{"compound": "Fe2CoAlC", "space_group": "P4/mmm", "method": "HSE06 hybrid DFT", "D(E) averaged from about 0.2 eV below to about 0.2 eV above E_F [states/eV per atom]": 0.207, "spin polarization ratio near the Fermi energy [%]": -56.68, "maximum spin magnetic moment on a single atom [μB]": 2.391}
{"compound": "Ga5NiU", "space_group": "P4/mmm, #123", "method": "r2SCAN meta-GGA", "remark": "not the ground state", "D(E) averaged from about 0.2 eV below to about 0.2 eV above E_F [states/eV per atom]": 0.554, "spin polarization ratio near the Fermi energy [%]": 20.04}
{"compound": "Cr2TiTe2Se2", "space_group": "Cm", "system": "-0.5% uniaxial strain along [100]", "method": "r2SCAN meta-GGA", "D(E) averaged from about 0.2 eV below to about 0.2 eV above E_F [states/eV per atom]": 0.304, "spin polarization ratio near the Fermi energy [%]": 49.27, "maximum spin magnetic moment on a single atom [μB]": 3.220}
{"compound": "Bi2MnO6", "space_group": "P-31m, #162", "system": "in the MgBi2O6 lattice", "method": "WC", "D(E) averaged from about 0.2 eV below to about 0.2 eV above E_F [states/eV per atom]": 0.409, "spin polarization ratio near the Fermi energy [%]": 10.94, "maximum spin magnetic moment on a single atom [μB]": 2.679}
{"compound": "RuLaC2", "space_group": "Cmcm, #63", "system": "+3% shear deformation between [001] and [100]", "method": "DFT (PBEsol)", "D(E) averaged from about 0.2 eV below to about 0.2 eV above E_F [states/eV per atom]": 0.557, "energy difference ΔE with respect to the unstrained lattice [meV atom⁻¹]": 5.124, "stress in shear [GPa]": 3.947}
{"compound": "IrMn3", "space_group": "P63/mmc, #194", "method": "r2SCAN+rVV10", "D(E) averaged from about 0.2 eV below to about 0.2 eV above E_F [states/eV per atom]": 1.031}
{"compound": "ordered Sr2.5Ca0.5Hg2", "space_group": "P4/mmm, #123", "method": "vdW-DF-cx", "D(E) averaged from about 0.2 eV below to about 0.2 eV above E_F [states/eV per atom]": 0.657}
{"compound": "In4LaCa", "space_group": "F-43m, #216", "method": "PBEsol+D3(BJ)", "D(E) averaged from about 0.2 eV below to about 0.2 eV above E_F [states/eV per atom]": 0.696}
{"compound": "Al4AgPt2Cu", "space_group": "Cmmm, #65", "method": "LAK", "D(E) averaged from about 0.2 eV below to about 0.2 eV above E_F [states/eV per atom]": 0.232}
{"compound": "MnCoNbSi2", "space_group": "I-4m2", "system": "on the lattice of MnCoZrSi2", "method": "HSE12s", "D(E) averaged from about 0.2 eV below to about 0.2 eV above E_F [states/eV per atom]": 0.246, "spin polarization ratio near the Fermi energy [%]": -41.55, "maximum spin magnetic moment on a single atom [μB]": 3.643}
{"compound": "Rh5Zr", "space_group": "Cmmm, #65", "method": "DFT (PBEsol)", "D(E) averaged from about 0.2 eV below to about 0.2 eV above E_F [states/eV per atom]": 1.139}
{"compound": "AuSb", "space_group": "P21/m, #11", "method": "WC", "D(E) averaged from about 0.2 eV below to about 0.2 eV above E_F [states/eV per atom]": 0.428, "avg. Fermi velocity v_F [10⁵ m/s]": 10.37}
{"compound": "MoTaCr2C4", "space_group": "Pmm2, #25", "method": "MS2", "D(E) averaged from about 0.2 eV below to about 0.2 eV above E_F [states/eV per atom]": 0.479}
{"compound": "BiAuSr", "space_group": "R3m, #160", "method": "HSE06 hybrid DFT", "D(E) averaged from about 0.2 eV below to about 0.2 eV above E_F [states/eV per atom]": 0.094}
{"compound": "CdAu3", "space_group": "I4/mmm, #139", "system": "in the Au3In lattice", "method": "r2SCAN meta-GGA", "D(E) averaged from about 0.2 eV below to about 0.2 eV above E_F [states/eV per atom]": 0.278, "avg. Fermi velocity v_F [10⁵ m/s]": 13.89}
{"compound": "Ni3Pd3Co4", "space_group": "P3m1, #156", "system": "-1% [11-20] uniaxial strain", "method": "HSE06 hybrid DFT", "D(E) averaged from about 0.2 eV below to about 0.2 eV above E_F [states/eV per atom]": 0.332, "spin polarization ratio near the Fermi energy [%]": -29.81, "maximum spin magnetic moment on a single atom [μB]": 2.257}
{"compound": "AuCeOS", "space_group": "Cmme, #67", "system": "+1.8% shear deformation between [010] and [001]", "method": "DFT (PBEsol)", "remark": "doubtful", "D(E) averaged from about 0.2 eV below to about 0.2 eV above E_F [states/eV per atom]": 1.738}
{"compound": "ZrTiPd2", "space_group": "P4/mmm", "system": "-1% biaxial strain in the (001) plane", "method": "HSE03", "D(E) averaged from about 0.2 eV below to about 0.2 eV above E_F [states/eV per atom]": 0.661, "avg. Fermi velocity v_F [10⁵ m/s]": 4.799}
{"compound": "PdAu6", "space_group": "R-3m", "method": "r2SCAN meta-GGA", "D(E) averaged from about 0.2 eV below to about 0.2 eV above E_F [states/eV per atom]": 0.282}
{"compound": "CoFe2Ge", "space_group": "F-43m, #216", "method": "MS-B86bl", "D(E) averaged from about 0.2 eV below to about 0.2 eV above E_F [states/eV per atom]": 0.407, "avg. Fermi velocity v_F [10⁵ m/s]": 4.186, "spin polarization ratio near the Fermi energy [%]": 42.84, "maximum spin magnetic moment on a single atom [μB]": 2.701}
{"compound": "Hf4C3Se", "space_group": "Cmmm, #65", "method": "vdW-DF-C09", "D(E) averaged from about 0.2 eV below to about 0.2 eV above E_F [states/eV per atom]": 0.254}
{"compound": "TiY4Sb5", "space_group": "I4/m, #87", "method": "mBEEF", "D(E) averaged from about 0.2 eV below to about 0.2 eV above E_F [states/eV per atom]": 0.465}
{"compound": "Mn2La2CSi2", "space_group": "C2/m, #12", "system": "in the La2Mn2CGe2 lattice", "method": "TM", "remark": "doubtful: the average over energy may be far from the value at the Fermi level itself, and can even change the other way", "D(E) averaged from about 0.2 eV below to about 0.2 eV above E_F [states/eV per atom]": 0.853}
{"compound": "inverse Heusler CoMn2Ge", "space_group": "F-43m, #216", "method": "DFT (PBEsol)", "remark": "doubtful", "D(E) averaged from about 0.2 eV below to about 0.2 eV above E_F [states/eV per atom]": 0.836, "avg. Fermi velocity v_F [10⁵ m/s]": 1.232, "spin polarization ratio near the Fermi energy [%]": 97.02, "maximum spin magnetic moment on a single atom [μB]": 2.651, "MAE (positive for easy axis) [meV atom⁻¹]": 0.000, "magnetocrystalline anisotropy energy per unit volume (positive values favor an easy axis) [MJ/m³]": 0.000}